Computed values

Q: What does HISS+SOC give for AlTa₃ in Cmcm?
A: The theoretical band gap is 0.00 eV.
Experiment gives AlTa3 (phase not stated) a band gap of 0 eV (metallic, no gap).